DFT results

Ta3Nb3W (Cm) was studied in PBEsol, where its calculated band gap equals 0.00 eV.
A substitutional As impurity at the Ta site (As_Ta) in 2Ha-TaSe2 (1 in 8) was studied in HSE06+D3(BJ), where its density of states within about 0.4 eV of the Fermi energy equals 0.413 states/eV per atom.
the Ag1 Au1 In1 Y1(110) surface (F-43m, #216) (4.9 Å film) was studied in HSE06, where its density of states within about 0.2 eV of the Fermi energy equals 0.406 states/eV per atom.
A substitutional Cl impurity at the Se site (Cl_Se) in Be1 Se2 Zn1 (P-4m2, #115) (1 in 16) was studied in r2SCAN+rVV10, where its calculated largest energy gap near the Fermi level equals 2.754 eV and its calculated occupied-unoccupied gap equals 0.000 eV.
A substitutional Au impurity at the Zn site (Au_Zn) in As3 Cs1 Mg2 Zn2 (Pmmm, #47) (1 in 8) was studied in PBEsol, where its energy of substitution equals 0.55 eV.
Within r2SCAN, a substitutional Ni impurity at the Fe site (Ni_Fe) (3-fold site) in B2 Fe5 Si1 (I4/mcm, #140) (1 in 20) is found to have an energy of substitution of 0.18 eV.
The (0001) surface of MgCu2Zn4 (R-3m) (12.4 Å film) was studied in MACE-MPA-0 (machine-learned potential), where its surface energy equals 0.90 J m⁻².
Ti4Ni2P3 (Amm2) was studied in HSEsol, where its calculated band gap equals 0.00 eV.
A 2D sheet of Br2 Cl1 Y1 (C2/m, #12) (3 layers) was studied in rVV10, where its cleavage energy Ecl equals 0.20 J m⁻².
the Ga1 I5 Na4(100) surface (C2/m, #12) (6.6 Å film) was studied in LDA, where its calculated band gap equals 2.11 eV.
Within r2SCAN, a substitutional Si impurity at the Ge site (Si_Ge) (site 1 of 3) in Ge7 Ni12 Pt2 (P-6, #174) (1 in 14) is found to have a density of states within about 0.4 eV of the Fermi energy of 0.432 states/eV per atom.
Al1 Ga1 La2 Si4 (Amm2, #38) was studied in optB88-vdW (remark: doubtful: it includes the strain energy of another functional's geometry), where its formation energy referenced to the Amm2 phases of La2GaAl5 and La2GaSi5 equals -2.798 meV per atom.
Within BEEF-vdW, the Fe4 Ga1 Zn1(110) surface (C2/m, #12) (14.0 Å film) is found to have a magnetization M of 1.61 Bohr magnetons per atom.
Within MACE-MPA-0 (machine-learned potential), a substitutional vanadium impurity at the Co site in Heusler Co2MnGa (Fm-3m, #225) (1 in 16) is found to have an energy of substitution of 0.23 eV.
Within HSE06, the (11-20) surface of La2AuZnSi2 (P-6m2) (4.3 Å film) is found to have a vacuum work function of 3.25 eV.
Within HSE06, Cu3Ag3Sn2Sb2 (Pm) is found to have an E_f of 0.08 eV/atom.
A substitutional P impurity at the C site (P_C) (3-fold site) in C3 Cr2 Y2 (C2/m, #12) (1 in 12) was studied in AM05 (remark: doubtful: it includes the strain energy of another functional's geometry), where its energy of substitution equals -0.86 eV.
Ag1 Cu3 O8 Sc4 (Imm2, #44) was studied in PBEsol, where its formation energy referenced to the P63/mmc phases of ScCuO2 and ScAgO2 equals 6.371 meV per atom.
Within HSE06+D3, Ca1 Mg1 P2 Te6 (R3, #146) is found to have a theoretical density of 4.642 g/cm³, an average nearest-neighbor distance ⟨dNN⟩ of 2.526 angstrom, a lattice constant a of 7.117 angstrom, a cell length c of 21.82 angstrom and a ⟨dNN⟩ for Te of 2.442 angstrom.
Within rMS-RPBEl, a neutral In vacancy (V_In) (site 2 of 2) in ordered Sc0.625In0.375N (P2/m, #10) (32-atom cell, from the pure elements) (remark: doubtful: it includes the strain energy of another functional's geometry) is found to have a defect formation enthalpy ΔHf of 4.62 eV.
The (010) surface of Mg6SSe5 (C2/m) (5.7 Å film) was studied in GAM, where its electron affinity (EA) equals 4.45 eV.
Al1 In2 Se3 (P1, #1) was studied in r2SCAN+D3(BJ), where its harmonic average of the effective mass of holes over crystal directions equals 0.326 m_0.
the Au1 Ni1 Sn4(001) surface (P2_1/c, #14) (6.6 Å film) was studied in r2SCAN, where its density of states within about 0.2 eV of the Fermi energy equals 0.530 states/eV per atom.
Within r2SCAN, the Ge1 Pt1 Te1(010) surface (Pca2_1, #29) (18.9 Å film) is found to have an ionization potential of 5.07 eV.
the Ru3 Ta1 Ti2(010) surface (Cmmm, #65) (6.5 Å film) was studied in r2SCAN, where its vacuum work function equals 4.54 eV.
Within LDA, a substitutional I impurity at the Se site (I_Se) (6-fold site) in Sc6 Se8 Y1 (I4/mmm, #139) (1 in 16) is found to have a density of states within about 0.4 eV of the Fermi energy of 0.441 states/eV per atom.
Within r2SCAN+D3(BJ), S2 Si1 Sn1 Te2 (P2_1, #4) (remark: doubtful) is found to have a harmonic average of the effective mass of holes over crystal directions of 1.765 m_0.
Within HSE06, Au4 Cr1 Pd4 (I4/mmm, #139) (remark: not the ground state) is found to have a density of states within about 0.2 eV of the Fermi energy of 0.371 states/eV per atom, a spin polarization near the Fermi level of 35.68 % and a largest on-site spin moment of 3.868 μ_B.
Within HSE06, a neutral F vacancy (site 1 of 2) in Fr2AsOF5 (I4mm) (36-atom cell) is found to have a calculated occupied-unoccupied gap of 2.445 eV, a total magnetization of the cell of 1 μ_B and a largest on-site spin moment of 0.152 μ_B.
Within LDA, a substitutional Mn impurity at the Nb site (Mn_Nb) (3-fold site) in Ba5 Nb4 O15 (P-3m1, #164) (1 in 4) (remark: doubtful: it includes the strain energy of another functional's geometry) is found to have an energy of substitution of 5.31 eV.
Within HSE06, thortveitite-type Sc2Ge2O7 (C2/m, #12) is found to have a calculated minimum direct band gap of 6.402 eV.
Within r2SCAN+rVV10, the La2 O1 Se2(100) surface (Cmc2_1, #36) (4.2 Å film) is found to have an ionization potential of 6.04 eV.